Simulation summary

Ba2GaBi3 in Pmm2
functional: r2SCAN+rVV10
plasma frequency: 2.93 eV
rms Fermi velocity: 4.90 ×10⁵ m/s
resistivity times mean free path: 30.1 ×10⁻¹⁶ Ω m²
lowest plasma frequency: 2.79 eV
highest plasma frequency: 3.04 eV
resistivity times mean free path along best axis: 27.6 ×10⁻¹⁶ Ω m²

CaY2Pt2 in P4/mbm
functional: r2SCAN meta-GGA
plasma frequency: 3.35 eV
rms Fermi velocity: 3.59 ×10⁵ m/s
resistivity times mean free path: 16.6 ×10⁻¹⁶ Ω m²
lowest plasma frequency: 3.26 eV
highest plasma frequency: 3.52 eV
resistivity times mean free path along best axis: 14.7 ×10⁻¹⁶ Ω m²